Task: estimate the r2SCAN + defect scattering theory result for Ti at an interstitial site complexed with the Ni vacancy in NiSi2 (nickel disilicide) (Fm-3m, #225) (in a hole beside the vacant site) (remark: not checked against measurements; the real crystal may never be dilute in its defects).
Answer: residual resistivity in the dilute limit 22.3 μΩ cm per at.%

Task: estimate the r2SCAN + defect scattering theory result for the rearranged defect that replaces one Al with C in Pd2Al3 (P-3m1) (remark: not checked against measurements; less reliable, as a host atom has left its site).
Answer: residual resistivity in the dilute limit (averaged over directions) 40.8 μΩ cm per at.%, residual resistivity in the dilute limit (along a) 32.7 μΩ cm per at.% and residual resistivity in the dilute limit (along c) 57.0 μΩ cm per at.%